Calculated properties

## vacancy on an O site in an Mo(110)/a-SiO2/Mo(110) stack enriched by 1.8 O atoms per square nanometre, 9.2 Å from the electrode's outer plane at interface 1, in the amorphous SiO2, at a site bonded to 2 Si, 8.9×10¹³ per cm²
HSE06 results
remark: one site in one model
q at EF of the electrode: 0.00 e
Bader electrons gained by the electrode from the defect: 0.01
shortest distance across the vacancy, Si-Si: 2.69 Å

## vacancy on an O site in a stack of m-HfO2(010) with Pt(111) electrodes on both sides, 9.7 Å from the electrode's outer plane at interface 1, in the monoclinic HfO2, at a site bonded to 3 Hf, 9.4×10¹³ per cm²
r2SCAN results
remark: one site in one model
q at EF of the electrode: 2 e
Bader electrons gained by the electrode from the defect: 0.80
shortest distance across the vacancy, Hf-Hf: 3.63 Å

## N on O's site in a stack of amorphous SiO2 between Ru(0001) electrodes with 1.1 more O per nm², 9.7 Å from the electrode's outer plane at interface 1, in the amorphous SiO2, at a site bonded to 2 Si, 10.5×10¹³ per cm²
LAK results
remark: one site in one model
q at EF of the electrode: -1 e
Bader electrons gained by the electrode from the defect: -0.62
qB(N), the net Bader charge: -2.38 e

## N_O in the TiN(001)/m-ZrO2(010)/TiN(001) stack, 9.8 Å from the electrode's outer plane at interface 1, in the monoclinic ZrO2, at a site bonded to 3 Zr, 9.2×10¹³ per cm²
LAK results
remark: one site in one model
q at EF of the electrode: -1 e
Bader electrons gained by the electrode from the defect: -0.35
qB(N), the net Bader charge: -1.63 e

## V_O defect in a stack of a-SiO2 sandwiched between TaN(001) electrodes, with added O at an areal density of 4.0 nm⁻², 5.9 Å from the electrode's outer plane at interface 1, in the amorphous SiO2, at a site bonded to 2 Si, 8.0×10¹³ per cm²
r2SCAN results
remark: one site in one model
q at EF of the electrode: 0.00 e
Bader electrons gained by the electrode from the defect: 0.00
shortest distance across the vacancy, Si-Si: 2.18 Å

## oxygen interstitial in an orthorhombic Hf0.5Zr0.5O2 capacitor with W(001) electrodes, 6.6 Å from the electrode's outer plane at interface 1, in the orthorhombic Hf0.5Zr0.5O2, 7.5×10¹³ per cm²
LAK results
remark: one site in one model; the defect moves or rebonds away from this site
q at EF of the electrode: -2 e
Bader electrons gained by the electrode from the defect: -0.87
qB(O), the net Bader charge: -1.38 e

## La on the Al site of an amorphous Al2O3 film stacked between Ru(0001) electrodes, 8.9 Å from the electrode's outer plane at interface 2, in the amorphous Al2O3, at a site bonded to 4 O, 10.5×10¹³ per cm²
LAK results
remark: one site in one model; the defect moves or rebonds away from this site
q at EF of the electrode: 0.00 e
Bader electrons gained by the electrode from the defect: 0.08
qB(La), the net Bader charge: 2.22 e

## an O vacancy in a stack of amorphous HfO2 between Ti3AlC(001) electrodes, 9.2 Å from the electrode's outer plane at interface 1, in the amorphous HfO2, at a site bonded to 4 Hf, 7.2×10¹³ per cm²
LAK results
remark: one site in one model
q at EF of the electrode: 0.00 e
Bader electrons gained by the electrode from the defect: 0.02

## F on O's site in a stack of amorphous HfO2 between TiN(001) electrodes with 5.2 more O per nm², 9.5 Å from the electrode's outer plane at interface 1, in the amorphous HfO2, at a site bonded to 4 Hf, 8.6×10¹³ per cm²
r2SCAN results
remark: one site in one model
q at EF of the electrode: 1 e
Bader electrons gained by the electrode from the defect: 0.34
qB(F), the net Bader charge: -0.82 e
nearest-neighbor distance of the F atom, to Hf: 2.2 Å

## interstitial F in a stack of orthorhombic Hf0.5Zr0.5O2 between TiN(111) electrodes with 5.6 more O per nm², 7.9 Å from the electrode's outer plane at interface 1, in the orthorhombic Hf0.5Zr0.5O2, 6.3×10¹³ per cm²
LAK results
remark: one site in one model; the oxide holds a little charge at the Fermi level
q at EF of the electrode: -1 e

## La on Al's site in a stack of amorphous Al2O3 between TaN(001) electrodes with 4.8 more O per nm², 8.6 Å from the electrode's outer plane at interface 2, in the amorphous Al2O3, at a site bonded to 4 O, 8.0×10¹³ per cm²
LAK results
remark: one site in one model; the defect moves or rebonds away from this site
q at EF of the electrode: 0.00 e
Bader electrons gained by the electrode from the defect: 0.03
qB(La), the net Bader charge: 2.16 e

## V_O defect in a stack of a-HfO2 sandwiched between TaN(001) electrodes, with added O at an areal density of 4.8 nm⁻², 5.7 Å from the electrode's outer plane at interface 1, in the amorphous HfO2, at a site bonded to 3 Hf, 8.0×10¹³ per cm²
r2SCAN results
remark: one site in one model; only metastable here; another charge is nearly as low
q at EF of the electrode: 0.00 e
Bader electrons gained by the electrode from the defect: -0.01
shortest distance across the vacancy, Hf-Hf: 3.30 Å

## interstitial H in a heterostructure of amorphous Al2O3 between TiN(001) electrodes, 7.4 Å from the electrode's outer plane at interface 1, in the amorphous Al2O3, 8.6×10¹³ per cm²
HSE06 results
remark: one site in one model
q at EF of the electrode: -1 e
Bader electrons gained by the electrode from the defect: -0.68
nearest-neighbor distance of the H atom, to Al: 1.62 Å
qB(H), the net Bader charge: -0.77 e

## Mo on Al's site in a stack of amorphous Al2O3 between Mo(110) electrodes, 9.0 Å from the electrode's outer plane at interface 1, in the amorphous Al2O3, at a site bonded to 4 O, 8.9×10¹³ per cm²
r2SCAN results
remark: one site in one model; another charge is nearly as low
q at EF of the electrode: 0.00 e
Bader electrons gained by the electrode from the defect: -0.01
qB(Mo), the net Bader charge: 1.89 e
nearest-neighbor distance of the Mo atom, to O: 2.03 Å

## W(110)/monoclinic HfO2(010)/W(110) heterostructure with 5.6 added O atoms per nm² and La replacing one Hf atom, 10.6 Å from the electrode's outer plane at interface 2, in the monoclinic HfO2, at a site bonded to 7 O, 9.4×10¹³ per cm²
LAK results
remark: one site in one model
q at EF of the electrode: -1 e
Bader electrons gained by the electrode from the defect: -0.47
qB(La), the net Bader charge: 2.17 e

## substitutional H on the O site in a Mo(110)/monoclinic HfO2(010)/Mo(110) stack with 5.6 excess O atoms per nm², 9.8 Å from the electrode's outer plane at interface 1, in the monoclinic HfO2, at a site bonded to 3 Hf, 9.4×10¹³ per cm²
LAK results
remark: one site in one model
q at EF of the electrode: 1 e
Bader electrons gained by the electrode from the defect: 0.39
qB(H), the net Bader charge: -0.66 e

## H interstitial in an electrode/dielectric/electrode stack of (001)-oriented monoclinic HfO2 between TaC(001), 9.1 Å from the electrode's outer plane at interface 1, in the monoclinic HfO2, 7.5×10¹³ per cm²
HSE06 results
remark: one site in one model
q at EF of the electrode: -1 e
Bader electrons gained by the electrode from the defect: -0.36
nearest-neighbor distance of the H atom, to Hf: 1.95 Å
qB(H), the net Bader charge: -0.53 e

## H_i in an a-Ta2O5 stack between TiN(001) electrodes with 5.2 O/nm² in excess, 10.4 Å from the electrode's outer plane at interface 2, in the amorphous Ta2O5, 8.6×10¹³ per cm²
r2SCAN results
remark: one site in one model
q at EF of the electrode: 1 e
Bader electrons gained by the electrode from the defect: 0.29
qB(H), the net Bader charge: 0.61 e
nearest-neighbor distance of the H atom, to O: 0.980 Å

## N on O's site in a stack of amorphous HfO2 and amorphous SiO2 between TiN(001) electrodes with 1.7 more O per nm², 10.5 Å from the electrode's outer plane at interface 1 (with the amorphous HfO2) and 1.7 Å from the boundary between the oxides, in the amorphous HfO2, at a site bonded to 3 Hf, 8.6×10¹³ per cm²
LAK results
remark: one site in one model; the charge is unsure
q at EF of the electrode: -1 e